Computed values

## tetragonal BiOBr (No. 129), -3% biaxial strain in the (001) plane
rev-vdW-DF2 results
remark: doubtful: two programs disagree under rev-vdW-DF2
CBM effective mass: 0.39 m_0

## WV₃O₈ (No. 65)
PET-OMat-S (machine-learned potential) results
volume per atom: 11 A^3/atom

## TaAg (Pm-3m), on the lattice of TaRu
HSE06 results
electronic density of states near the Fermi level (within about 0.2 eV): 0.280 states/eV per atom
avg. Fermi velocity v_F: 3.938 10⁵ m/s

## C₂H₆Cl₅TaTe (No. 36), at 1 GPa
r²SCAN+D3(BJ) results
hole effective mass m_h* harmonically averaged over directions: 1.532 m_0

## MgCd₃O₄ (No. 65), P2/m order
PBEsol+D3(BJ) results
remark: doubtful: it includes the strain energy of another functional's geometry
ΔE relative to the Cmmm configuration: 0.005 meV per atom

## Ti₂FePdAs₂ (No. 122), at 2.5 GPa
HSE06 results
volume per atom: 15 A^3/atom

## Rb₂KAg₃Sb₂ (No. 166), +2% biaxial strain in the (10-10) plane
r2SCAN results
remark: doubtful
hole effective mass m_h* harmonically averaged over directions: 0.725 m_0

## In₇GaSb₅As₃ (No. 156)
SOGGA results
volume per atom: 31 A^3/atom

## InGaAlN₃ (No. 24)
r2SCAN results
remark: doubtful: a label or description may not fit the structure that was computed
heat of formation: -0.8 eV per atom

## V4AuAlB2 (P-6m2)
HSE06 results
electronic density of states near the Fermi level (within about 0.2 eV): 0.305 states/eV per atom
isotropic shear modulus μ (Hill approximation): 100.4 GPa
modulus of elasticity (Hill average): 254.6 GPa
second-order elastic constant C11: 318.5 GPa
second-order elastic constant C12: 116.3 GPa
second-order elastic constant C13: 116.0 GPa

## Ta₆VCrMn₈ (No. 139)
PBEsol results
heat of formation: -0.2 eV per atom

## Ta5Cr3 (P4/mmm)
PBEsol results
volume per atom: 15 A^3/atom

## LaPd6Bi (P4/mmm)
PBEsol results
remark: without LO-TO splitting
top zone-centre optical mode: 166 cm^-1

## Rh6CoPt (Cmmm)
PBEsol results
lowest Γ-point phonon frequency excluding acoustic modes (imaginary reported as negative): 122.4 cm^-1

## wurtzite-stannite MgCu₂SiS₄
GLLB-SC results
hole effective mass m_h* harmonically averaged over directions: 0.885 m_0

## C₈H₆S₂ (No. 14), +1.2% shear strain between [001] and [010]
CAM-B3LYP results
calculated E_g^dir: 6.306 eV